Simulation summary

The Ga$_\text{Si}$–H$_\text{i}$ complex in 4H-silicon carbide (on the quasi-cubic site of Si, net spin 1 μB at charge -1 and 0 μB at charge -2) was studied in HISS (remark: one charge is never the lowest (negative U); the pair isn't bound at some charges; from an extrapolated curve; such barriers missed their lab check, and real ones can be far lower), where its classical barrier for hole capture at charge state -2 (configuration-coordinate diagram) equals 0.75 eV. Within LAK on r2SCAN geometries, a Ga atom (bonded to 4 O; 3.35 Å from the defect) at an O vacancy (charge +2; the missing O was bonded to 1 Ga and 3 Zn; nearest metals Ga at 2.2 Å, Zn at 2.7 Å, Zn at 2.8 Å, Zn at 2.8 Å and Zn at 3.1 Å) in non-crystalline Ga-Zn oxide of metal composition Ga:Zn = 1:1 (remark: such values missed their lab check; a learned potential made the glass; includes a lasting rearrangement of the glass) is found to have a gallium-71 quadrupolar coupling C_Q of 9.8 MHz.